InN3ScY in Imm2, (010) facet, 4.7 Å thin film by PBEsol => electron affinity (EA) 2.40 eV
MoSTe in R3m, As substituting for S, 8.33% As by r²SCAN+D3(BJ) => unit-cell parameter a 3.368 Å, unit cell dimension c 19.22 Å, average of the 3 shortest interatomic distances from the doping site 2.536 Å, volume change per atom -0.486 %
FePd in R-3m, (11-20) facet, 5.3 Å thin film by MACE-MPA-0 (machine-learned potential) => E_surf 1.65 J/m2
Ba2SrSn3O9 in P4/mmm, Fe substituting for Sn (site 1 of 2), 1 in 6 by LAK => highest spin moment of any atom 3.589 μB